Computed values

compound	system	method	remark	result
amorphous SiO2 with 4.1 OH per nm²	reaction O-H* + Hf(NEtMe)4 → O-Hf(NEtMe)3* + HNEtMe (Hf(NEtMe)4 = tetrakis(ethylmethylamido)hafnium) at a full inhibitor layer of bis(dimethylamino)dimethylsilane (bound by SiMe2(NMe2)2 + H* → SiC4H12N* + C2H7N; 2.1 per nm²), 1.45 nm² cell	optB88-vdW//r²SCAN+rVV10	not checked against measurements; from a constrained structure, not a true saddle; one patch of a glass that a learned potential made; the slab has a lower form	transition-state energy referenced to the reactants at infinite separation -0.38 eV; E_TS − E_IS, with the adsorbed state as initial state (IS) 0.75 eV
amorphous HfO2 with 6.7 OH per 100 Å² of surface	reaction O-H* + HfCp(NMe2)3 → O-Hf(NMe2)3* + CpH (HfCp(NMe2)3 = (cyclopentadienyl)tris(dimethylamido)hafnium), supercell area of 1.19 nm²	optB88-vdW//r²SCAN+rVV10	r2SCAN+rVV10 missed its lab check on barriers; a higher saddle may lie on the way; crowded by its periodic images; one patch of a glass that a learned potential made; other bonds change too	transition-state energy referenced to the reactants at infinite separation -0.77 eV
clean (111) facet of Cu	reaction HfCp(NMe2)3 → C11H22HfN3* + H* (by C-H scission; HfCp(NMe2)3 = (cyclopentadienyl)tris(dimethylamido)hafnium) at a full inhibitor layer of benzenethiol (bound by PhSH → C6H5S* + ½ H2; 5.4 per nm²), less one molecule per cell,, supercell area of 1.48 nm²	optB88-vdW//r²SCAN+rVV10	not checked against measurements; a higher saddle may lie on the way; a surface atom is drawn up, over an unknown barrier; an unconfirmed saddle	transition-state energy referenced to the reactants at infinite separation 1.91 eV; E_TS − E_IS, with the adsorbed state as initial state (IS) 2.78 eV; change in transition-state energy on inhibition, inhibited minus uninhibited, most favourable site on each surface 2.44 eV
clean (110) facet of W	reaction C5H14NSi* + NH3 → SiMe3(NMe2) + NH2* at a full inhibitor layer of (dimethylamino)trimethylsilane (bound by SiMe3(NMe2) → SiC5H14N* + ½ H2; 2.0 per nm²), supercell area of 1.48 nm²	RPBE//r²SCAN+rVV10	r2SCAN+rVV10 missed its lab check on layers' densities and losses	transition-state energy referenced to the reactants at infinite separation 1.59 eV; ΔE, separated reactants → adsorbed products -0.42 eV; reaction energy from the separated reactants to the separated products -1.41 eV; gaseous product desorption energy -0.99 eV
amorphous Al2O3 with 7.2 OH per 100 Å² of surface	reaction Mo(MeCp)(CO)2(NO) → Mo(MeCp)(CO)(NO)* + CO (Mo(MeCp)(CO)2(NO) = dicarbonyl(methylcyclopentadienyl)(nitrosyl)molybdenum) at a full inhibitor layer of acetylacetone (enol) (bound by Hacac + OH* → C5H7O2* + H2O; 3.6 per nm²), less one molecule per cell,, supercell area of 1.11 nm²	r²SCAN+rVV10	not checked against measurements; one patch of a glass that a learned potential made; the slab has a lower form	transition-state energy referenced to the reactants at infinite separation 1.41 eV; E_TS − E_IS, with the adsorbed state as initial state (IS) 2.08 eV; change in transition-state energy on inhibition, inhibited minus uninhibited, most favourable site on each surface 1.31 eV; ΔE, separated reactants → adsorbed products 1.22 eV; reaction energy from the separated reactants to the separated products 1.37 eV
hydrogenated amorphous silicon carbonitride (SiCN:H) with 39% H (modelled as Si36N22C28H54)	reaction Si-N + CH3OH → Si-OCH3 + H-N of one molecule with one Si-N bond, lowest found in a search over such bonds	PBE0-D3(BJ) on r²SCAN+rVV10 geometries	barely checked against measurements; the glass is a bond-switching model; probably about 0.2 eV too low, to judge by coupled cluster on molecules; the attacked bond doesn't fully break	TS energy (relative to the isolated molecule and bare glass) 0.38 eV
NH2/NH-terminated amorphous Si3N4 (4.3 NH2/nm², 4.3 NH/nm²)	reaction [C3H4F3S]* + MoCl5 → Cl* + [C3H4F3S]MoCl4 at a full inhibitor layer of CF3C2H4SH (bound by CF3C2H4SH + NH2* → C3H4SF3* + NH3; 3.4 per nm²), less one molecule per cell,, supercell area of 1.16 nm²	rev-vdW-DF2//r²SCAN+rVV10	not checked against measurements; its edge-sharing tetrahedra may be unusually reactive; one patch of a glass that a learned potential made; the reference layer relaxed to a lower form; the slab has a lower form	transition-state energy referenced to the reactants at infinite separation 0.12 eV; E_TS − E_IS, with the adsorbed state as initial state (IS) 1.06 eV; ΔE, separated reactants → adsorbed products -1.04 eV; reaction energy from the separated reactants to the separated products -0.21 eV
clean (110) facet of Mo	reaction AlEt3 → C6H14Al* + H* (by C-H scission; AlEt3 = triethylaluminium) at a full inhibitor layer of aniline (bound by aniline → C6H6N* + ½ H2; 2.6 per nm²), supercell area of 1.54 nm²	optB88-vdW//r²SCAN+rVV10	not checked against measurements	transition-state energy referenced to the reactants at infinite separation 0.98 eV; E_TS − E_IS, with the adsorbed state as initial state (IS) 2.12 eV; change in transition-state energy on inhibition, inhibited minus uninhibited, most favourable site on each surface 2.71 eV
TiN(100) (clean surface)	reaction [C4H10O3P]* + Ru(chd)(CO)3 → [C4H10O3P]Ru(chd)(CO)2* + CO (Ru(chd)(CO)3 = tricarbonyl(1,3-cyclohexadiene)ruthenium) at a full inhibitor layer of butylphosphonic acid (bound by BuPO3H2 → PC4H10O3* + ½ H2; 5.6 per nm²), less one molecule per cell,, supercell area of 1.78 nm²	rev-vdW-DF2//r²SCAN+rVV10	not checked against measurements; from a constrained structure, not a true saddle	transition-state energy referenced to the reactants at infinite separation 4.20 eV; E_TS − E_IS, with the adsorbed state as initial state (IS) 4.67 eV
bare Ru(0001)	reaction [C5H6O2]H* + Hf(NEtMe)4 → [C5H6O2]Hf(NEtMe)3* + HNEtMe (Hf(NEtMe)4 = tetrakis(ethylmethylamido)hafnium) at a full inhibitor layer of acetylacetone (enol) (bound by Hacac → C5H7O2* + ½ H2; 2.5 per nm²), less one molecule per cell,, 1.57 nm² cell	optB88-vdW//r²SCAN+rVV10	not checked against measurements	transition-state energy referenced to the reactants at infinite separation -1.23 eV; E_TS − E_IS, with the adsorbed state as initial state (IS) 0.23 eV; ΔE, separated reactants → adsorbed products -2.13 eV; reaction energy from the separated reactants to the separated products -1.75 eV
bare C54-TiSi2(001)	reaction RuO4 → Ru* + O* + O* + O* + O* (in which further bonds part too), 1.57 nm² cell	optB88-vdW//r²SCAN+rVV10	r2SCAN+rVV10 missed its lab check on barriers; a higher saddle may lie on the way; a lower path may exist; other bonds change too; the slab has a lower form	transition-state energy referenced to the reactants at infinite separation -10.23 eV; maximum barrier from a local minimum on the reaction path 0.06 eV
hydroxylated m-ZrO2(-111) with 4.5 bridging OH/nm²	reaction Ru(tmm)(CO)3 → Ru(tmm)(CO)2* + CO (Ru(tmm)(CO)3 = tricarbonyl(trimethylenemethane)ruthenium) at a full inhibitor layer of 3-hexyne (bound by hexyne + H* → C6H11*; 3.0 per nm²), supercell area of 1.33 nm²	optB88-vdW//r²SCAN+rVV10	not checked against measurements; from a constrained structure, not a true saddle	transition-state energy referenced to the reactants at infinite separation 3.66 eV; E_TS − E_IS, with the adsorbed state as initial state (IS) 4.28 eV; change in transition-state energy on inhibition, inhibited minus uninhibited, most favourable site on each surface 3.03 eV
amorphous Si28B6P4O75 (BPSG, 3 B : 2 P : 14 Si)	reaction Si-O + H2O → Si-OH + H-O of one molecule with one Si-O bond, one scissile bond of 1.62 Å selected for a low-lying transition state, with 4 O around the target Si and 2 Si around the leaving O, whose other bond is at 133° to it	r²SCAN on r²SCAN+rVV10 geometries	barely checked against measurements; the glass is a bond-switching model; probably about 0.2 eV too low, to judge by coupled cluster on molecules	TS energy (relative to the isolated molecule and bare glass) 0.52 eV; activation energy relative to the molecule's lowest-energy state next to the bond 1.30 eV
amorphous TiO2 with 4.1 OH per 100 Å² of surface	reaction O-H* + MoO2Cl2 → O-MoO2Cl* + HCl at a full inhibitor layer of acetic acid (bound by AcOH + OH* → C2H3O2* + H2O; 4.1 per nm²), less one molecule per cell,, supercell area of 1.46 nm²	HSE06-D3(BJ)//r²SCAN+rVV10	not checked against measurements; one patch of a glass that a learned potential made	transition-state energy referenced to the reactants at infinite separation -0.40 eV; E_TS − E_IS, with the adsorbed state as initial state (IS) 0.79 eV; change in transition-state energy on inhibition, inhibited minus uninhibited, most favourable site on each surface 0.67 eV; ΔE, separated reactants → adsorbed products -0.90 eV; reaction energy from the separated reactants to the separated products -0.56 eV